DFT results

## Ta<sub>3</sub>NbW<sub>2</sub> [P4/mmm]
r2SCAN results
Fermi-level DOS projected onto Ta 5d orbitals (per eV per Ta atom): 0.73
Fermi-level DOS projected onto Nb 4d orbitals (per eV per Nb atom): 1.10
Fermi-level DOS projected onto W 5d orbitals (per eV per W atom): 0.80

## Y<sub>5</sub>IrIn<sub>2</sub> [Pnma]
r2SCAN results
EFG tensor eigenvalue V<sub>zz</sub> for In: 12.9 ×10²¹ V/m²
In-site field-gradient asymmetry parameter: 0.07
size of the In NMR quadrupolar coupling C<sub>Q</sub>: 241 MHz
In NQR frequency ν<sub>NQR</sub> (highest line): 40.1 MHz

## Rb<sub>2</sub>IrH<sub>7</sub> [C2/c]
r2SCAN results
electron effective mass m*: 1.10 m0

## Mg<sub>2</sub>MnO<sub>4</sub> [P4<sub>1</sub>22]
r²SCAN+U results
m<sub>h</sub> (∥ ab): 6.6 m0
hole effective mass along [001]: 4.5 m0

## Pd<sub>4</sub>Cu<sub>5</sub> [Immm]
r2SCAN results
optical dielectric constant (real part, 633 nm): -9.8
ε″(633 nm): 16

## Mg<sub>2</sub>GaSi [P2<sub>1</sub>/m]
HSE06 results
computed band gap: 0.00 eV

## Y<sub>2</sub>Pt<sub>2</sub>Sn [P4/mbm]
r2SCAN results
K<sub>0</sub>: 110 GPa

## K<sub>3</sub>NpPu<sub>2</sub>O<sub>9</sub> [P-3m1]
r2SCAN results
formation energy: -2.88 eV atom⁻¹